Simulation summary

According to DFT-PBEsol, K3Au3P2 (potassium gold phosphide) (R-3m, rhombohedral) (remark: doubtful) has a directionally averaged hole effective mass (harmonic mean) of 0.462 m₀. At the HSE06+D3 level, indium monoselenide (C2/m, monoclinic) (-0.75% equibiaxial strain in (100)) shows a V/N of 27.9 Å^3/atom.